LDA gives the (001) surface of KAl2NbO6 in C2/c (11.3 Å film) an electron affinity of 3.80 eV.
LDA gives a neutral La-on-Na antisite (site 2 of 2) in Na2LaBiTe4 in P2/m (32-atom cell, from the pure elements) (remark: doubtful: it includes the strain energy of another functional's geometry) a formation energy of -0.65 eV.
mBEEF gives a two-dimensional crystal of monoclinic ordered Hf0.75Ti0.25S1.25Se0.75 in Cm (2-layer) a hole mass (harmonic mean over directions) of 0.249 m_e.
BEEF-vdW predicts that the (110) surface of CoGaGe in F-43m (5.9 Å film) (remark: doubtful: it includes the strain energy of another functional's geometry) has a surface energy of 1.11 J/m².